Computed values

| Formula | Space group | System | Functional | Remark | Result | experimental value |
|---|---|---|---|---|---|---|
| MgCdCo$_{4}$O$_{6}$ | Cm, #8 | - | DFT-PBE | not the ground state | mean distance from the Co site to its 4 nearest neighbours 1.979 Å | - |
| hcp thulium | P6$_{3}$/mmc, #194 | - | DFT-PBEsol | - | net magnetic moment 1.08 μB per atom | saturation moment per atom 7.14 μB (extrapolated to 0 K) |
| KSn$_{2}$Cl$_{5}$ | I4/mcm, #140 | - | DFT-HSE06 | - | computed smallest direct gap 3.987 eV | - |
| MgCdZnO$_{3}$ | P3m1, #156 | -0.75% uniaxial deformation along [1$\bar{1}$00] | CHGNet 0.3.0 (machine-learned potential) | - | lowest optical phonon at the zone centre (negative if imaginary) 68.66 cm⁻¹ | - |